[transition-state theory on optB88-vdW//r2SCAN+rVV10] TiN(111), with a full layer of O in the places of the next N, and H on one O in three, reaction O-H* + HfCp2Cl2 → O-Hf(C5H5)2Cl* + HCl (HfCp2Cl2 = dichlorobis(cyclopentadienyl)hafnium), 0.93 nm² cell, gas at 10 Pa (remark: not checked against measurements): Arrhenius activation energy for desorption of the gaseous product at 250 °C = 0.42 eV, log10(k_des/s⁻¹) of the gaseous product at 250 °C = 11.1